Simulation summary

a-SiO$_{2}$ with a surface OH coverage of 4.1 per nm², reaction [C2H3O2]* + HfCp(NMe2)3 → NMe2* + [C2H3O2]Hf(C5H5)(NMe2)2 (HfCp(NMe2)3 = (cyclopentadienyl)tris(dimethylamido)hafnium) at a full inhibitor layer of acetic acid (bound by AcOH + OH* → C2H3O2* + H2O; 3.4 per nm²), supercell area 1.45 nm², p$_{gas}$ = 10 Pa; transition-state theory on ωB97M-V//r2SCAN+rVV10 (remark: not checked against measurements; an unconfirmed saddle; one patch of a glass that a learned potential made; the separated products may be too high; the slab has a lower form; with estimated vibrations); log10 of the site-normalized net reaction rate in s⁻¹ at 150 °C, with competing channels neglected -5.7; log10 of the site-normalized net reaction rate in s⁻¹ at 250 °C, with competing channels neglected -5.6; log10 of the site-normalized net reaction rate in s⁻¹ at 350 °C, with competing channels neglected -5.5
a-InGaZnO$_{4}$ obtained at a quenching rate of 3 K ps⁻¹, Ga atom (bonded to 5 O; 3.74 Å from the defect) at interstitial H (charge -1; as H on metal; nearest metals Ga at 1.6 Å, In at 2.1 Å, Zn at 2.6 Å, Zn at 3.2 Å and Zn at 3.3 Å); r2SCAN meta-GGA (remark: such values missed their lab check; a learned potential made the glass; usually not the lowest form at this charge; includes a lasting rearrangement of the glass); ⁷¹Ga NMR quadrupolar coupling parameter C_Q 22.6 MHz; electric field gradient asymmetry parameter 0.38